Calculated properties

crystal & symmetry & system & method & remark & result \\
\hline
4H-SiC & P63mc & Be on Si's site next to vanadium (V, which isn't a vacancy) on Si's site, 4H polytype, charge 0, spin 1/2, on the hexagonal site of Si and the quasi-cubic site of Si, about C1 symmetry, nucleus: Si with 4 C at 1.86 to 1.90 Å, 1.86 Å from the atom with the most spin, the 3rd highest in isotropic coupling's size of 3 such & r2SCAN on HSE06 geometries & the isotropic part lacks core polarization & ²⁹Si isotropic hf coupling (A$_{xx}$ + A$_{yy}$ + A$_{zz}$)/3 23.2 MHz; anisotropic part b of the silicon-29 hyperfine interaction (where A∥ = a + 2b) 0.46 MHz \\
gas-phase oxygen transfer Ir(Me-amd)(CO) + N2O → IrO(Me-amd)(CO) + N2 & - & Me-amd: N,N'-dimethylacetamidinate & transition-state theory with Eckart tunneling on ωB97M-V//ωB97X-D3(BJ) & this method missed its lab check on rates; needs a change of spin, so may be far slower; strong spin-orbit coupling is left out; a far lower saddle may exist & high-pressure-limit log₁₀(reaction efficiency per collision) on the singlet PES at 100 °C -5.6; high-pressure-limit log₁₀(reaction efficiency per collision) on the singlet PES at 200 °C -5.5; high-pressure-limit log₁₀(reaction efficiency per collision) on the singlet PES at 300 °C -5.5; high-pressure-limit log₁₀(reaction efficiency per collision) on the singlet PES at 400 °C -5.4 \\
MoF$_{6}$ + HN(CH$_{3}$)$_{2}$ → Mo(N(CH$_{3}$)$_{2}$)F$_{5}$ + HF (protonolysis, gas phase) & - & - & ωB97M-V//ωB97X-D3(BJ) & this method missed its lab check on transition metals' reaction enthalpies & reaction free energy ΔG at 100 °C and 1 bar -11.1 kJ/mol; reaction free energy ΔG at 200 °C and 1 bar -10.2 kJ/mol; reaction free energy ΔG at 300 °C and 1 bar -9.4 kJ/mol; reaction free energy ΔG at 400 °C and 1 bar -8.6 kJ/mol \\
HfO$_{2}$:Sc (Pca2₁, 6.25% cation-site substitution, 1.56% of O sites vacant for charge balance) & - & clamped to the polar phase's (001) plane at +1% biaxial strain, in its own lowest orientation, one quasi-random Hf30Sc2O63 cell & r2SCAN+rVV10 & not checked against measurements & energy relative to the polar o-phase (Pca2_1) film -6.0 meV per formula unit \\
gas-phase dissociative electron attachment e⁻ + Mg(OH)(Me-amd) → Mg(OH)⁻ + Me-amd & - & Me-amd: N,N'-dimethylacetamidinato & B2GP-PLYP-D3(BJ)//ωB97X-D3(BJ) & not checked against measurements & thermodynamic threshold (T = 0 K) 3.38 eV \\
RhCl adsorbed on Rh(100) & - & - & rev-vdW-DF2 & this method missed its lab check & E$_{f}$ [reference phases: Rh(s), HCl(g), H$_{2}$(g)] -0.49 eV \\
α-cristobalite SiO$_{2}$(101) slab with 4.9 single Si–OH groups per square nanometer of surface & - & reaction O-H* + SnI4 → O-SnI3* + HI (first ligand exchange), 1.63 nm² cell & HSE06-D3(BJ)//r2SCAN+rVV10 & not checked against measurements & binding energy of the reactant to the surface (negative if bound) -0.97 eV; ΔE$_{rxn}$ (separated reactants → separated products) 0.32 eV; reaction energy from isolated reactants to adsorbed products (before desorption) -0.14 eV; energy required to desorb the gaseous product 0.46 eV \\
CH$_{3}$CHCHC(CH$_{3}$)O* dissociating to CH$_{3}$CCHC(CH$_{3}$)O* + H* on Al/Cu-terminated η2-CuAl(001) (b < c < a) & - & - & RPBE//rev-vdW-DF2 & not checked against measurements & ΔE$_{r}$ (each adsorbed species calculated separately) 0.97 eV \\
amorphous oxide of In and Ga in the atomic ratio 3:1 & - & In atom (bonded to 5 O; 2.57 Å from the defect) at an O vacancy (charge +2; the missing O was bonded to 3 In; nearest metals In at 2.5 Å, In at 2.6 Å, In at 2.9 Å, Ga at 3.1 Å and In at 3.2 Å) & r2SCAN meta-GGA & such values missed their lab check, which had only other elements; a learned potential made the glass; includes a lasting rearrangement of the glass & ¹¹⁵In nuclear quadrupole coupling constant (C_Q) 117 MHz; quadrupolar asymmetry 0.64 \\
gas-phase abstraction Pt(CH3)2(cod) + F → Pt(CH2)(CH3)(cod) + HF & - & cod: 1,5-cyclooctadiene & ωB97X-D3(BJ) & - & C–H interatomic distance for the bond that reacts in the first reactant 1.10 Å; MBO(C–H) for the reacting bond in the first reactant 0.96; first reactant's Hirshfeld charge on platinum 0.36 e; Hirshfeld atomic charge of the carbon at the reaction centre in the first reactant -0.27 e \\
Co & P6$_{3}$/mmc, #194 & free-standing [10$\bar{1}$0] nanowire (d = 1.19 nm), 46 atoms per repeat & r2SCAN on rescaled PBEsol geometries & not checked against measurements & formation energy per atom relative to the parent bulk crystal at 0 K 0.584 eV atom⁻¹; excess energy per unit nominal surface area at 0 K 2.65 J/m2 \\
diamond cubic Si & Fd-3m & Ag on Si's site, charge +1, spin 1, about Cs symmetry, nucleus: Si with 3 Si at 2.33 to 2.35 Å and 1 Ag at 2.49 Å, with the most spin & HSE06 hybrid DFT & the ground state is unsure; the isotropic part lacks core polarization & ²⁹Si principal hyperfine coupling constant (smallest in magnitude) -30.4 MHz; middle principal silicon-29 HFC value by magnitude -31.4 MHz; silicon-29 hyperfine interaction along the principal axis of strongest coupling -90.2 MHz \\
hydroxylated m-HfO$_{2}$($\bar{1}$11) with 2.3 terminal and 2.3 bridging OH per nm² & - & reaction O-H* + O-SiCl3* → (O)2SiCl2* + HCl (later ligand exchange; following O-H* + SiCl4 → O-SiCl3* + HCl; the grafted Si is bonded to two O of the surface), 1.31 nm² cell & HSE06-D3(BJ)//r2SCAN+rVV10 & other bonds change too & theoretical thin-slab E$_{g}$ including surface states after reaction and desorption of any gaseous byproduct 5.85 eV; position of the slab's highest filled level on the vacuum scale following the reaction and release of any volatile product -7.64 eV; position of the reacted slab's lowest empty electronic state relative to E$_{vac}$ after release of any product gas -1.79 eV \\
interstitial hydrogen in amorphous indium hafnium zinc oxide (In:Hf:Zn = 3:1:2) & - & mean over O sites bonded to 4 In & r2SCAN meta-GGA & a learned potential made the glass; not checked against measurements & site energy relative to the O-site mean in charge state +1 0.18 eV \\
V_O defect in the interface region of Al$_{2}$SiO$_{5}$ on GaN(0001) & - & 2.4 Å into the amorphous Al2SiO5 from interface 1, the Ga face, (0001), of GaN against Al2SiO5, total charge 0, reaction: Si-Si + H2 → Si-H + H-Si & HSE06 hybrid DFT & one path at one site in one model; not checked against measurements & E$_{a}$,rev 2.67 eV \\
NiAl & Pm$\bar{3}$m, #221 & random substitution of nickel by ruthenium, 2.8 per 100 lattice sites, or 6% of the Ni sites & DFT (PBEsol) & - & minimum Ru–Ru nearest-neighbor distance 2.94 Å; shortest Ru–Ni distance 2.83 Å; shortest Ru–Al distance 2.48 Å; minimum Ni–Ni nearest-neighbor distance 2.81 Å; shortest Ni–Al distance 2.43 Å; minimum Al–Al nearest-neighbor distance 2.80 Å \\
HCHO* dissociation to HCO* and H* on the PhEt-covered Ru(0001) surface (1.3 PhEt/nm²) & - & 1.59 nm² cell, PhEt: ethylbenzene & harmonic transition-state theory on r2SCAN+rVV10//rev-vdW-DF2 & the same calculation in rev-vdW-DF2 missed its lab check on clean surfaces' barriers; an adsorbed state may be short-lived & log10 of the backward rate constant in site⁻¹ s⁻¹ at 300 °C and unit coverages 7.1 \\
cubic Y$_{2}$O$_{3}$ & - & Cu substituting for Y, charge 0, spin 1, on the Y site with 6 O at a mean 2.28 Å, about S6 symmetry, nucleus: Y with 6 O at 2.24 to 2.33 Å, 3.97 Å from the atom with the most spin, mean of 6 alike & HSE06 hybrid DFT & hardly checked against measurements for such a metal; the isotropic part lacks core polarization & smallest-magnitude principal value of the ⁸⁹Y hyperfine tensor -0.74 MHz; ⁸⁹Y hyperfine A-tensor eigenvalue of second-largest magnitude -0.78 MHz; ⁸⁹Y HFC principal value (largest in magnitude) -1.91 MHz \\
single W adatom on NH-covered TiN(111) (θ_NH = 1 ML, occupying the next N layer's sites) & - & - & rev-vdW-DF2 & the same calculation in r2SCAN+rVV10 missed its lab check on metal adatoms; the adatom is metastable, as it's lower once it enters or rearranges the surface; it has partly or wholly broken a bond of the surface; an idealized termination & adsorption energy referenced to the isolated gas-phase atom (negative if bound) -6.507 eV \\
bare anatase TiO2(001) & - & recoil ejection of O from the surface, kick along the outward normal to the O atom, which has 3 O-Ti bonds to the surface and lies 0.92 Å below the highest atom, 1.28 nm² cell at 0 K & r2SCAN molecular dynamics & not checked against measurements; from the kinematics of one elastic head-on hit from behind, so not a sputtering threshold & min. He ion impact energy for threshold recoil 17.2 eV; min. Ne ion impact energy for threshold recoil 11.2 eV; min. Ar ion impact energy for threshold recoil 13.5 eV; min. Kr ion impact energy for threshold recoil 20.5 eV; min. Xe ion impact energy for threshold recoil 28.5 eV; electron energy at which the maximum energy transfer T$_{max}$ equals the threshold recoil energy 74.9 keV \\
ordered Mg$_{0.5}$Zn$_{0.5}$O & Pmc2$_{1}$, #26 & Sb substituting for Zn, an ordered alloy, with the pure elements as reservoirs & r2SCAN with HSE06 band edges & not checked against measurements & energy of defect formation with the Fermi level at the gap centre 2.00 eV; thermodynamically stable charge state at E$_{F}$ = E$_{VBM}$ + E$_{g}$/2 1 e \\
interstitial-type O defect near the interface of an orthorhombic Hf$_{0.5}$Zr$_{0.5}$O$_{2}$(100) layer on non-crystalline SiO$_{2}$ & - & 4.4 Å into the amorphous SiO2 from interface 1, bonded to 2 Si at charge 0, bonded to 2 Si at charge -2, Fermi level at the VBM of orthorhombic Hf0.5Zr0.5O2, against O2 molecules & r2SCAN meta-GGA & one site in one model; the defect moves or rebonds away from this site; not converged with the cell's size; its depth differs with its charge; not checked against measurements & formation energy for a defect charge of -2 6.89 eV \\
GaN & P6$_{3}$mc, #186 & ordered alloy formed by replacing 1 out of every 8 Ga atoms with Al, wurtzite structure, neutral Ga7AlN8 cell of symmetry P3m1, in tension along [0001], other stresses relaxed & r2SCAN meta-GGA & - & true stress σ at a tensile strain of 13.4% 35.4 GPa; true stress σ at a tensile strain of 15% 34.6 GPa; true stress σ at a tensile strain of 17.5% 23.9 GPa \\
zinc-blende InP & F$\bar{4}$3m, #216 & Y substituting for In, in its lowest form at each charge & HSE06 hybrid DFT & - & relaxation volume in charge state 0 11.2 Å³; dE_f/dε for biaxial strain in the (001) plane, tension positive, q = 0 -45 meV/%; strain derivative of the defect formation energy under uniaxial tension along [110], charge state 0 -22 meV/% \\